| crystal | symmetry | method | refractive index at 589 nm (E ⊥ c) | refractive index n_c at 589 nm |
|---|---|---|---|---|
| tetragonal NH4PdCl3 | No. 115 | r2SCAN shifted to the HSE06 gap | 8.64 | 9.30 |
| tetragonal TaIrCuO6 | No. 102 | r2SCAN shifted to the HSE06 gap | 2.80 | 2.89 |